DFT results

At the RPBE level, the point defect W_Si in TaSi2 (space group P6222) (remark: not checked against measurements) shows a formation energy above that of the most favorable W site, at the Ta-rich extreme where the formation energy of a native defect falls to zero of 0.00 eV, a formation energy above that of the most favorable W site, at the Si-rich extreme where the formation energy of a native defect falls to zero of 5.48 eV and a defect formation energy relative to the lowest-energy W site, with chemical potentials halfway between their extremes of 2.66 eV.
According to r2SCAN-D4//ωB97X-D3(BJ), the Si(OCH3)3(CH2CH2CH3)···cyclo[OSiH2OSiH2] reactant complex leading to Si(OCH3)2(CH2CH2CH3)(OSiH2OSiH2OCH3) in the gas phase (singlet; second reactant: a molecular model of a siloxane ring of two Si; surface modeled: silica) (remark: not checked against measurements) has a H_rel (298 K, separated reactants as zero) of -33.5 kJ mol⁻¹.
At the PBEsol + non-self-consistent spin-orbit coupling on rescaled r2SCAN geometries level, a free-standing 1.75 nm thick (100) film of W (space group Im-3m) (11 atomic layers) shows a N(E_F) of 0.529 states/(eV atom).
At the r2SCAN with HSE06 band edges level, interstitial Mn in diamond-cubic Ge (space group Fd-3m) (remark: an unsure finite-size correction; a lower state may be missing; a charge may not be stable; this method missed its lab check on levels) shows a 0–0 transition energy for electron capture starting from charge state +2 of 0.48 eV, a relaxation energy for electron capture in charge state +2 of 0.08 eV, a mean phonon energy ħω for electron capture at q = +2 of 23 meV, a HR factor S, lower limit (e⁻ capture, charge state +2) of 3.6, a classical ΔE_b for nonradiative electron capture at charge +2 of 0.48 eV and a photoluminescence linewidth at room temperature for recombination of a conduction-band electron with the defect in charge state +2 of 0.16 eV.
According to harmonic transition-state theory on rev-vdW-DF2, C2H4* dissociation to 2 CH2* on Ru(10-15) (remark: this method missed its lab check on barriers) has a lg(k_fwd/s⁻¹) at 200 °C of 2.4, a lg(k_fwd/s⁻¹) at 300 °C of 4.4, a lg(k_fwd/s⁻¹) at 400 °C of 5.8, a common logarithm of the rate constant of the back reaction in s⁻¹ per site, at 300 °C and unit coverages of 4.1 and a log10 of the reactive uptake coefficient per gas-surface collision at T = 300 °C of 0.0.
At the hybrid DFT (HSE06) level, polar orthorhombic (Pca21) Hf0.5Zr0.5O2 with Ca on 9.38% of the cation sites and compensating vacancies on 4.69% of the O sites (stress-free, one quasi-random Zr15Hf14Ca3O61 cell) (remark: not checked against measurements; the polar phase is strongly distorted; a more distorted form of the stress-free polar phase is lower; the cell is held, and may deform if free) shows a direction-averaged optical permittivity of 4.35.
At the BEEF-vdW on rescaled rev-vdW-DF2 geometries level, P in place of one Ti atom 4.7 Å below the Si-terminated C54-TiSi2(111) surface (axes a < b < c) (remark: the same calculation in rev-vdW-DF2 missed its lab check on pure metals; the clean surface is partly reconstructed) shows a ΔE_sub (P from PH3(g) − 3/2 H2(g), Ti to Ti(s)) of 3.88 eV.
At the optB88-vdW//rev-vdW-DF2 level, the reaction CH3OH* → CH3O* + H* on Ir(111) precovered with 13.6 F per nm² (1.03 nm² cell) (remark: the same calculation in rev-vdW-DF2 missed its lab check on clean surfaces' barriers; any barrier to entering the layer is left out) shows an apparent activation energy relative to the gas-phase reactant of -0.29 eV.
At the PBE0-D3(BJ)/SMD//B3LYP-D4 level, the Si–N scission reaction between F⁻ and a water-solvated silicon nitride cluster (Si(NH2)2F-NHSiH3) (no further explicit waters, etchant at 1 mol/L, associative path) (remark: this method missed its lab check; with so few waters the separated reactants lie too high, so the etchant seems too reactive) shows a ΔG(separated reactants → reactant complex) at 25 °C of -5.1 kJ mol⁻¹, a G(TS1) − G(separated reactants) for Si–F formation at 25 °C of 17.9 kJ mol⁻¹, a Gibbs free energy of the intermediate (adduct) relative to the separated reactants at 25 °C of -49.9 kJ mol⁻¹, a ΔG_TS2 relative to the free reactants (Si-N breaking, T = 25 °C) of 71.6 kJ mol⁻¹ and a product-complex free energy at 25 °C, referenced to the free reactants of 42.6 kJ mol⁻¹.
According to RPBE + defect scattering theory, the point defect V_Al in Mo3Al8 (space group C2/m) (the 4i Al position, closest neighbor Al at 2.65 Å, β = 101°) (remark: not checked against measurements; only the initial slope, as a whole at.% may add far less; may not be converged with the cell's size) has an isotropic average of the dilute-limit defect resistivity per at.% of 3900 μΩ cm per at.%.
At the one-shot HSE06 on r2SCAN+rVV10 orbitals and geometries level, a substrate-free Hf0.5Zr0.5O2 film 6 cation layers thick, cut parallel to the (101) plane of the tetragonal P42/nmc crystal (indexed on a 3.6 × 3.6 × 5.2 Å cell, Hf and Zr in alternate planes, bare, doped with 1 La for Hf and 1 interstitial H per 45 Å² cell, dopants in the outermost cation layer) (remark: not checked against measurements; the k-mesh can miss a band edge) shows an IP (surface near the dopants) of 6.65 eV, a far-side ionization potential (IP) of 7.89 eV, an E_EA at the dopant-side face of 1.04 eV, an electron affinity χ on the far side of the film of 2.29 eV and a calculated E_g (counting any surface states) of 5.60 eV.
At the r2SCAN+rVV10 level, H-passivated Si(110) (one H per top Si atom) in which 7.2 H/nm² have been swapped for Cl (lateral cell area of 1.25 nm²) (remark: from a provisional projection) shows a ⟨ICOHP⟩ of Cl–Si bonds, added Cl bound to 1 Si of -7.07 eV and a mean Cl-Si bond order (ICOBI) for added Cl bonded to 1 Si of 0.89.
At the harmonic transition-state theory on r2SCAN+rVV10//rev-vdW-DF2 level, the reaction MoHCp(CO)3* + H* → MoH(CO)3* + CpH* on Mo(110) (remark: the same calculation in rev-vdW-DF2 missed its lab check on barriers; only an estimate, as no saddle converged; further bonds break past the saddle) shows a log10 of the forward reaction rate per site in s⁻¹ at unit coverages and 200 °C of -23.0, a log10 of the forward reaction rate per site in s⁻¹ at unit coverages and 300 °C of -16.5, a log10 of the forward reaction rate per site in s⁻¹ at unit coverages and 400 °C of -12.0 and a common logarithm of the rate constant of the back reaction in s⁻¹ per site, at 300 °C and unit coverages of -13.7.
According to ωB97X-D3(BJ), gaseous W(NtBu)(NMe2)2⁻ (doublet, anion of: (tert-butylimido)bis(dimethylamido)tungsten) has a shortest center-to-ligand W-N distance of 1.767 Å, a longest centre–ligand distance r_max(W–N) of 2.013 Å, a smallest nitrogen–tungsten–nitrogen angle of 111 degrees and a largest ∠N–W–N of 125 degrees.
At the ωB97M-V//PBE0-D3(BJ) level, the gas-phase reaction SiH2Br2 → SiHBr2 + H (remark: not checked against measurements) shows a reaction enthalpy at 298 K of 376.9 kJ mol⁻¹.
According to B3LYP-D4/C-PCM, TS2 for Si–O cleavage in Si(OH)F2-OSiH3 (SiO2 cluster model) by F⁻ in water (2 further explicit waters, etchant at 1 mol/L, associative path; at this point: Si-O forms) has a Si(central)–O(leaving) bond length of 1.679 Å, an imaginary frequency (absolute value) of 52 cm^-1, a Si-O distance (forming bond) of 2.518 Å and an entering group–reaction centre–leaving group angle of 176 degrees.
According to optB86b-vdW, a bilayer of α-In2Se3-type Ga2S3 (fourfold side down) in AbBcA CaAbC stacking (stacking notation starts at the bottom, capitals mark anions) (remark: not checked against measurements; sensitive to the choice of valence shells) has an energy relative to AbBcA BcCaB stacking of 5.19 meV per unit cell and a vertical distance between the nearest atomic planes of adjacent layers of 3.130 Å.
At the harmonic transition-state theory on rev-vdW-DF2 level, *SiCl3N(CH3)2 → *SiCl2N(CH3)2 + *Cl on NiSi2(111) (Si-terminated) (remark: this method missed its lab check on barriers) shows a lg(k_fwd/s⁻¹) at 200 °C of 3.0, a lg(k_fwd/s⁻¹) at 300 °C of 4.5, a lg(k_fwd/s⁻¹) at 400 °C of 5.5, a common logarithm of the rate constant of the back reaction in s⁻¹ per site, at 300 °C and unit coverages of -3.0 and a log10 of the reactive uptake coefficient per gas-surface collision at T = 300 °C of -8.1.
According to rev-vdW-DF2//r2SCAN+rVV10, the reaction 1/2 H2(g) → H(surface) on H adsorbed on clean Cu(111), coverage 18.2 nm⁻² (lateral cell area of 0.66 nm²) (remark: r2SCAN+rVV10 missed its lab check) has a cumulative average reaction energy up to this coverage, starting from zero of -0.09 eV and an avg. reaction energy, initial coverage 13.7 nm⁻², final coverage as stated of 0.16 eV.
According to harmonic transition-state theory on optB88-vdW//rev-vdW-DF2, I loss from cyclic CH(SiI3)CHCHCHCH* to cyclic CH(SiI2)CHCHCHCH* and adsorbed I on Si-terminated CoSi2(111) (remark: the same calculation in rev-vdW-DF2 missed its lab check on barriers) has a lg(k_fwd/s⁻¹) at 200 °C of 6.3, a lg(k_fwd/s⁻¹) at 300 °C of 7.6, a lg(k_fwd/s⁻¹) at 400 °C of 8.5, a common logarithm of the rate constant of the back reaction in s⁻¹ per site, at 300 °C and unit coverages of -0.7 and a log10 of the reactive uptake coefficient per gas-surface collision at T = 300 °C of -1.9.
According to PBEsol (partly with r2SCAN force constants) + T-matrix and Boltzmann transport, the point defect As_In in zinc blende InP (space group F-43m) (1×10²⁰ cm⁻³ of defects in the +2 charge state, neglecting phonon-carrier scattering) (remark: the same calculation in r2SCAN missed its lab check on dopants that give free carriers; the defect's scattering is probably a little low) has a lattice thermal conductivity at room temperature with a boundary scattering length of 20 nm of 3.49 W/(m·K), a lattice thermal conductivity at room temperature with a boundary scattering length of 100 nm of 7.57 W/(m·K) and a lattice thermal conductivity at room temperature with a boundary scattering length of 1000 nm of 16.3 W/(m·K).
According to rev-vdW-DF2, an ordered monolayer of the sulfonic acid C18H38O3S (R-SO3H → RSO3* + ½ H2, R = octadecyl) on clean Co(0001) (1-molecule cell, 4.76 molecules/nm²) (remark: this kind of calculation missed its lab check; such tilts were far too large) has a chain tilt angle from the surface normal of 36 degrees.
At the optB86b-vdW on r2SCAN geometries level, Cu impurity in ZrC (space group Fm-3m) (rich limits from the elemental reference phases or the onset of spontaneous vacancy formation, neglecting secondary compound phases) (remark: the same calculation in r2SCAN missed its lab check; this route is in doubt) shows an activation energy for Zr-vacancy-mediated diffusion at equilibrium under Zr-rich conditions, referenced to the most stable site of 13.09 eV and an equilibrium activation energy for diffusion by the Zr vacancy mechanism, relative to its most stable site (C-rich limit) of 9.53 eV.
According to PBE0-D3(BJ)//ωB97X-D3(BJ), the gas-phase dissociation AlMe2(nBu) → AlMe(nBu) + CH3 (remark: not checked against measurements) has a dissociation energy at 0 K of 3.39 eV.
According to rev-vdW-DF2, the surface reaction C2H4(ads) → 2 CH2(ads) on Ru/Si-terminated RuSi(110) (CsCl structure) (remark: this method missed its lab check) has an activation energy from the adsorbed reactant of 2.01 eV and an apparent activation energy relative to the gas-phase reactant of 1.03 eV.
At the DD-RSH-CAM level, vanadium incorporated on the boron sublattice in h-BN (space group P63/mmc) (remark: this method missed its lab check on levels) shows a 0–0 transition energy for electron capture starting from charge state +1 of 4.51 eV, a relaxation energy for electron capture in charge state +1 of 0.60 eV, a mean phonon energy ħω for electron capture at q = +1 of 138 meV, a HR factor S, lower limit (e⁻ capture, charge state +1) of 4.4, a classical ΔE_b for nonradiative electron capture at charge +1 of 6.32 eV and an emission peak energy for radiative electron capture in charge state +1 of 3.91 eV.
According to hybrid DFT (HSE06), the C_Si–H complex near the interface between SiO2 and the polar faces of 4H-SiC (in the 4H-SiC, 0.8 Å away from interface 1 with SiO2, Si face (0001)) (remark: one site in one model; includes a wider rearrangement of the stack; the passivant doesn't stay bonded at the defect; its depth differs with its charge; not checked against measurements) has a binding energy (positive if bound) relative to interstitial H 7.0 Å into the 4H-SiC (Fermi level at the VBM of 4H-SiC) of 1.31 eV.
At the DFT (PBEsol) level, Pca2₁ HfO2 with 3.12% Mg on cation sites, compensated by vacancies on 1.56% of O sites ((001) film, +3% biaxial strain, one Hf31MgO63 SQS) (remark: not checked against measurements) shows an average clamped static dielectric constant of 26.5, an out-of-plane static dielectric constant at fixed strain of 26.9, a direction-averaged optical permittivity of 5.03, a static dielectric tensor component ε_11 at fixed strain, with 1 along the long axis a of 21.4, a κ along b (static, fixed strain) of 31.2 and a static dielectric constant along the polar c axis at fixed strain of 26.9.
At the PBE0-D3(BJ) on r2SCAN+rVV10 geometries level, one H2O molecule in vitreous ZrO2 (site of lowest insertion energy in one supercell, nearest atom of the unperturbed glass 2.12 Å from its center, tightest contact H–O 1.31 Å) (remark: not checked against measurements; a learned potential made the glass; bonds of the glass change; for the intact gas, which may also react with the glass) shows a gas insertion energy E_ins (w.r.t. the free gas, negative for binding) of -0.96 eV.
At the RPBE//r2SCAN+rVV10 level, the etch step (*Ge)GeH3 + H(g) → *Ge• + GeH4(g) (H• breaking the last Ge-Ge back bond; once the site has reacted with 2 H2) on Si0.5Ge0.5(100)-(2×1), with one H on each dimer atom (lateral cell area of 1.22 nm²) (remark: not checked against measurements; its electronic state is in doubt; one random arrangement of the alloy) shows a reaction energy to the adsorbed products, referenced to the separated reactants, excluding desorption of -1.83 eV and an E_des(product) of -0.18 eV.
At the hybrid DFT (HSE06) level, the point defect Hg_Hf in monoclinic HfO2 (net magnetization 1 μB (q = -1), 0 μB (q = -2)) (remark: such values missed their lab check) shows a photoluminescence linewidth at 0 K for recombination of a conduction-band electron with the defect in charge state -1 of 0.49 eV.
At the DFT (r2SCAN) level, S trapped at a vacancy of Si in NiSi (space group Pnma) (S next to 6 Ni and 2 Si) shows a lowest of the three local vibrational mode energies of S (host atoms fixed) of 29 meV, a second-lowest of the three local vibrational mode energies of S (host atoms fixed) of 34 meV and a vibrational quantum hν of S in a rigid host (stiffest of three modes) of 40 meV.